SrZrO3 (R-3c) / HSE / enthalpy of formation -3.46 eV/atom [experiment: SrZrO3 (Pnma): formation enthalpy -1767.3 kJ/mol, or -3.6634 eV/atom (298 K)]